| Compound | Symmetry | System | Method | Result |
|---|---|---|---|---|
| tetragonal NiWTi₂ | P4/mmm | - | WC | DOS near EF (about ±0.2 eV) 0.928 states/eV per atom; Fermi-surface average of vF 3.274 10⁵ m/s |
| Hf3ZrAl2 | P-3m1 | - | DFT-HSE06 | DOS near EF (about ±0.2 eV) 0.619 states/eV per atom |
| rhombohedral TaS₂ | R3̄m | uniaxial strain ε = -0.8% along [11̄00] | r2SCAN+SOC | DOS near EF (about ±0.2 eV) 0.506 states/eV per atom; Fermi-surface average of vF 5.244 10⁵ m/s |
| A15 Cr₃Si | - | -2.4% (001) biaxial strain | DFT-HSE06 | DOS near EF (about ±0.2 eV) 0.481 states/eV per atom; E_strained − E_unstrained 26.73 meV atom⁻¹; mean biaxial stress (tension positive) -17.14 GPa |
| hexagonal WH | P6₃/mmc | -4.5% (0001) biaxial strain | HISS+SOC | DOS near EF (about ±0.2 eV) 0.295 states/eV per atom; Fermi-surface average of vF 4.734 10⁵ m/s; E_strained − E_unstrained 80.72 meV atom⁻¹; mean biaxial stress (tension positive) -35.27 GPa |
| Ni3In | P63/mmc | - | DFT-r2SCAN | DOS near EF (about ±0.2 eV) 0.845 states/eV per atom; spin polarization near EF -60.40 %; highest spin magnetic moment among all atomic sites 0.323 Bohr magnetons |
| orthorhombic Al₂La₃ | Immm | - | DFT-PBEsol | DOS near EF (about ±0.2 eV) 0.847 states/eV per atom; Voigt–Reuss–Hill shear modulus 26.44 GPa; Hill Young's modulus EH 67.36 GPa; Drude ħω_p (rms average over x, y and z) 2.951 eV; direction-averaged ρλ 21.93 10⁻¹⁶ Ω m²; Hill-averaged Poisson ratio 0.274 |
| trigonal Ti₃ZrN₂S₂ | P3m1 | - | DFT-r2SCAN | DOS near EF (about ±0.2 eV) 0.423 states/eV per atom |